Relaxed structures from a DFT study of Cu at the Σ9 (114)[1-10] symmetric tilt grain boundary in bcc W

They can include metastable forms and reference structures, such as a clean host or a free molecule. Learned potentials proposed many of the starting structures, and made any amorphous part.

A slab (CuW136), relaxed in r2SCAN with the first 16 atoms held:
137
Lattice="8.9633 0 0 0 9.507 0 0 0 37.62" pbc="T T F"
W 1.118 1.803 18.178
W 5.6 1.803 18.178
W 3.359 6.556 18.178
W 7.84 6.556 18.178
W 3.359 2.422 19.539
W 7.84 2.422 19.539
W 1.118 7.175 19.539
W 5.6 7.175 19.539
W 1.118 4.515 19.801
W 5.6 4.515 19.801
W 3.359 9.269 19.801
W 7.84 9.269 19.801
W 1.118 1.886 20.932
W 5.6 1.886 20.932
W 3.359 6.64 20.932
W 7.84 6.64 20.932
Cu 1.111 4.412 5.847
W 3.309 2.456 6.485
W 7.874 2.456 6.487
W 1.108 7.034 6.493
W 5.588 7.033 6.509
W 3.36 4.952 7.122
W 7.83 4.951 7.123
W 1.114 0.099 7.172
W 5.595 0.122 7.15
W 5.595 2.872 7.748
W 1.116 2.815 7.813
W 3.355 7.602 7.786
W 7.836 7.602 7.786
W 3.366 0.753 8.491
W 7.826 0.753 8.489
W 1.113 5.504 8.536
W 5.595 5.51 8.542
W 3.362 3.422 9.325
W 7.831 3.423 9.325
W 1.115 8.174 9.307
W 5.597 8.18 9.308
W 5.596 1.301 10.043
W 1.115 1.288 10.068
W 3.357 6.052 10.055
W 7.834 6.052 10.056
W 1.115 3.92 10.801
W 5.596 3.922 10.796
W 3.36 8.685 10.795
W 7.834 8.685 10.795
W 3.357 1.804 11.526
W 7.835 1.804 11.526
W 1.115 6.556 11.539
W 5.596 6.559 11.542
W 3.356 4.45 12.295
W 7.838 4.45 12.295
W 1.115 9.203 12.286
W 5.597 9.207 12.284
W 1.116 2.342 13.044
W 5.598 2.343 13.042
W 3.357 7.096 13.044
W 7.838 7.097 13.044
W 3.357 0.228 13.773
W 7.839 0.228 13.773
W 1.117 4.981 13.775
W 5.598 4.982 13.774
W 3.357 2.861 14.519
W 7.839 2.861 14.519
W 1.116 7.616 14.523
W 5.597 7.617 14.522
W 1.116 0.737 15.261
W 5.598 0.737 15.261
W 3.357 5.492 15.263
W 7.838 5.492 15.263
W 1.116 3.4 16.029
W 5.598 3.4 16.028
W 3.357 8.154 16.028
W 7.838 8.154 16.028
W 3.357 1.265 16.787
W 7.838 1.265 16.787
W 1.116 6.018 16.786
W 5.598 6.018 16.786
W 3.359 3.976 17.466
W 7.841 3.976 17.467
W 1.118 8.73 17.467
W 5.6 8.73 17.466
W 3.359 4.044 21.601
W 7.841 4.044 21.601
W 1.118 8.797 21.601
W 5.6 8.797 21.601
W 3.358 1.349 22.344
W 7.84 1.349 22.344
W 1.117 6.103 22.343
W 5.599 6.102 22.344
W 1.117 3.485 23.084
W 5.599 3.485 23.084
W 3.358 8.238 23.084
W 7.84 8.238 23.084
W 1.118 0.825 23.851
W 5.6 0.824 23.851
W 3.359 5.578 23.851
W 7.84 5.578 23.851
W 3.359 2.948 24.574
W 7.84 2.948 24.574
W 1.118 7.702 24.574
W 5.599 7.702 24.574
W 3.358 0.308 25.321
W 7.839 0.308 25.321
W 1.117 5.061 25.321
W 5.599 5.061 25.321
W 1.116 2.42 26.072
W 5.598 2.42 26.072
W 3.357 7.173 26.072
W 7.839 7.173 26.072
W 3.357 4.537 26.822
W 7.839 4.537 26.822
W 1.117 9.29 26.822
W 5.598 9.29 26.822
W 3.357 1.912 27.557
W 7.838 1.912 27.557
W 1.116 6.666 27.557
W 5.598 6.666 27.557
W 1.117 4.037 28.291
W 5.599 4.037 28.291
W 3.358 8.79 28.291
W 7.839 8.79 28.291
W 1.116 1.366 29.102
W 5.598 1.366 29.102
W 3.357 6.12 29.102
W 7.838 6.12 29.102
W 3.357 3.467 29.841
W 7.839 3.467 29.841
W 1.117 8.22 29.841
W 5.598 8.22 29.841
W 3.355 0.738 30.454
W 7.836 0.738 30.454
W 1.114 5.492 30.454
W 5.596 5.492 30.454
W 1.114 2.981 31.11
W 5.596 2.982 31.11
W 3.355 7.735 31.11
W 7.836 7.735 31.11

A slab (CuW135), relaxed in r2SCAN with the first 16 atoms held:
136
Lattice="8.9633 0 0 0 9.507 0 0 0 37.62" pbc="T T F"
W 1.118 1.803 18.178
W 5.6 1.803 18.178
W 3.359 6.556 18.178
W 7.84 6.556 18.178
W 3.359 2.422 19.539
W 7.84 2.422 19.539
W 1.118 7.175 19.539
W 5.6 7.175 19.539
W 1.118 4.515 19.801
W 5.6 4.515 19.801
W 3.359 9.269 19.801
W 7.84 9.269 19.801
W 1.118 1.886 20.932
W 5.6 1.886 20.932
W 3.359 6.64 20.932
W 7.84 6.64 20.932
W 7.832 2.404 6.486
W 1.096 7.102 6.517
W 5.603 7.103 6.516
Cu 3.353 2.386 6.672
W 1.136 0.149 7.177
W 5.568 0.153 7.177
W 7.837 4.901 7.155
W 3.35 5.017 7.189
W 1.046 2.856 7.796
W 5.662 2.86 7.797
W 3.356 7.602 7.785
W 7.835 7.618 7.79
W 3.354 0.701 8.545
W 7.836 0.749 8.504
W 1.121 5.519 8.52
W 5.588 5.518 8.518
W 3.355 3.419 9.268
W 7.838 3.42 9.322
W 1.109 8.177 9.324
W 5.602 8.178 9.322
W 1.113 1.308 10.053
W 5.597 1.308 10.053
W 3.355 6.061 10.068
W 7.835 6.052 10.06
W 1.124 3.928 10.802
W 5.587 3.929 10.802
W 3.355 8.683 10.799
W 7.838 8.684 10.801
W 3.355 1.81 11.527
W 7.836 1.808 11.533
W 1.115 6.562 11.54
W 5.595 6.563 11.541
W 3.356 4.451 12.279
W 7.838 4.452 12.288
W 1.117 9.211 12.288
W 5.595 9.211 12.289
W 1.116 2.348 13.046
W 5.598 2.347 13.045
W 7.838 7.103 13.045
W 3.356 7.099 13.052
W 3.357 0.232 13.773
W 7.839 0.233 13.776
W 1.114 4.984 13.776
W 5.6 4.985 13.776
W 3.357 2.866 14.519
W 7.838 2.863 14.52
W 1.116 7.619 14.524
W 5.598 7.62 14.525
W 1.116 0.741 15.263
W 5.597 0.74 15.263
W 3.357 5.494 15.259
W 7.838 5.493 15.26
W 1.116 3.403 16.031
W 5.598 3.403 16.03
W 3.357 8.157 16.03
W 7.838 8.156 16.03
W 3.357 1.267 16.786
W 7.839 1.267 16.787
W 1.118 6.02 16.786
W 5.597 6.02 16.787
W 3.359 3.978 17.467
W 7.84 3.977 17.464
W 1.119 8.732 17.469
W 5.599 8.732 17.469
W 3.359 4.044 21.601
W 7.84 4.044 21.601
W 1.118 8.797 21.601
W 5.6 8.797 21.601
W 3.358 1.349 22.344
W 7.84 1.349 22.344
W 1.117 6.102 22.344
W 5.599 6.102 22.344
W 1.117 3.485 23.084
W 5.599 3.485 23.084
W 3.358 8.238 23.084
W 7.84 8.238 23.084
W 1.118 0.824 23.851
W 5.6 0.824 23.851
W 3.359 5.578 23.851
W 7.841 5.578 23.851
W 3.359 2.948 24.574
W 7.84 2.948 24.574
W 1.118 7.702 24.574
W 5.599 7.702 24.574
W 3.358 0.308 25.321
W 7.839 0.308 25.321
W 1.117 5.061 25.321
W 5.599 5.061 25.321
W 1.116 2.42 26.072
W 5.598 2.42 26.072
W 3.357 7.173 26.072
W 7.839 7.173 26.072
W 3.357 4.537 26.822
W 7.839 4.537 26.822
W 1.117 9.29 26.822
W 5.598 9.29 26.822
W 3.357 1.912 27.557
W 7.838 1.912 27.557
W 1.116 6.666 27.557
W 5.598 6.665 27.557
W 1.117 4.037 28.291
W 5.599 4.037 28.291
W 3.358 8.79 28.291
W 7.839 8.79 28.291
W 1.116 1.366 29.102
W 5.598 1.366 29.102
W 3.357 6.12 29.102
W 7.838 6.12 29.102
W 3.357 3.467 29.841
W 7.839 3.467 29.841
W 1.117 8.22 29.841
W 5.598 8.22 29.841
W 3.355 0.738 30.455
W 7.837 0.738 30.455
W 1.114 5.492 30.455
W 5.596 5.492 30.455
W 1.114 2.981 31.11
W 5.596 2.981 31.11
W 3.355 7.735 31.11
W 7.836 7.735 31.11

A slab (CuW136), relaxed in r2SCAN with the first 16 atoms held:
137
Lattice="8.9633 0 0 0 9.507 0 0 0 37.62" pbc="T T F"
W 1.118 1.803 18.178
W 5.6 1.803 18.178
W 3.359 6.556 18.178
W 7.84 6.556 18.178
W 3.359 2.422 19.539
W 7.84 2.422 19.539
W 1.118 7.175 19.539
W 5.6 7.175 19.539
W 1.118 4.515 19.801
W 5.6 4.515 19.801
W 3.359 9.269 19.801
W 7.84 9.269 19.801
W 1.118 1.886 20.932
W 5.6 1.886 20.932
W 3.359 6.64 20.932
W 7.84 6.64 20.932
W 3.35 2.369 6.504
W 7.832 2.369 6.504
W 1.109 7.122 6.505
W 5.591 7.122 6.505
W 1.112 0.128 7.158
W 5.594 0.128 7.158
W 3.353 4.882 7.158
W 7.835 4.882 7.158
W 1.114 2.858 7.775
W 5.595 2.858 7.775
W 3.354 7.611 7.775
W 7.836 7.611 7.775
W 3.354 0.755 8.51
W 7.836 0.755 8.51
W 1.113 5.508 8.51
W 5.595 5.508 8.51
W 3.356 3.424 9.322
W 7.837 3.424 9.322
W 1.115 8.178 9.322
W 5.596 8.178 9.322
W 1.114 1.3 10.056
W 5.595 1.3 10.056
W 3.354 6.054 10.056
W 7.836 6.054 10.056
W 1.115 3.927 10.799
W 5.596 3.927 10.799
W 3.355 8.681 10.799
W 7.837 8.681 10.799
W 3.355 1.804 11.534
W 7.836 1.804 11.534
W 1.114 6.558 11.534
W 5.596 6.558 11.534
W 3.356 4.452 12.29
W 7.837 4.452 12.29
W 1.115 9.206 12.29
W 5.596 9.206 12.29
W 1.116 2.344 13.044
W 5.598 2.344 13.044
W 3.357 7.098 13.044
W 7.838 7.098 13.044
W 3.357 0.229 13.773
W 7.839 0.229 13.773
W 1.116 4.983 13.773
W 5.598 4.983 13.773
W 3.357 2.863 14.521
W 7.838 2.862 14.521
W 1.116 7.616 14.521
W 5.597 7.616 14.521
W 1.116 0.737 15.262
W 5.597 0.737 15.262
W 3.356 5.491 15.262
W 7.838 5.491 15.262
W 1.116 3.4 16.029
W 5.597 3.4 16.028
W 3.357 8.154 16.029
W 7.838 8.154 16.029
W 3.357 1.265 16.787
W 7.838 1.265 16.786
W 1.116 6.018 16.786
W 5.598 6.018 16.786
W 3.358 3.977 17.466
W 7.84 3.977 17.466
W 1.118 8.73 17.467
W 5.599 8.73 17.466
W 3.359 4.044 21.601
W 7.841 4.044 21.601
W 1.118 8.797 21.601
W 5.6 8.798 21.601
W 3.358 1.349 22.343
W 7.84 1.349 22.344
W 1.117 6.102 22.344
W 5.599 6.102 22.344
W 1.117 3.484 23.085
W 5.599 3.484 23.085
W 3.358 8.239 23.084
W 7.84 8.239 23.084
W 3.359 5.578 23.849
W 1.118 0.825 23.851
W 5.6 0.825 23.851
W 7.84 5.577 23.851
W 3.359 2.948 24.574
W 7.84 2.948 24.578
W 1.118 7.702 24.574
W 5.6 7.702 24.575
W 3.358 0.31 25.321
W 7.84 0.31 25.322
W 1.117 5.063 25.322
W 5.599 5.062 25.322
W 1.115 2.42 26.075
W 5.6 2.42 26.075
W 3.357 7.175 26.072
W 7.839 7.173 26.073
W 3.358 4.539 26.817
W 7.84 4.535 26.827
W 1.116 9.291 26.822
W 5.599 9.291 26.822
W 3.357 1.912 27.552
W 7.839 1.909 27.565
W 1.118 6.665 27.556
W 5.597 6.665 27.556
W 1.117 4.039 28.294
W 5.6 4.039 28.294
W 3.358 8.795 28.288
W 7.84 8.78 28.28
W 1.114 1.366 29.107
W 5.6 1.365 29.108
W 3.358 6.125 29.098
W 7.839 6.118 29.099
W 3.358 3.478 29.828
W 1.114 8.221 29.836
W 5.602 8.221 29.836
W 7.84 3.49 29.851
W 7.838 0.692 30.493
W 3.355 0.752 30.453
W 1.127 5.499 30.457
W 5.586 5.498 30.457
W 1.151 2.988 31.126
W 5.561 2.989 31.126
W 3.355 7.747 31.107
W 7.836 7.727 31.12
Cu 7.837 2.473 32.301
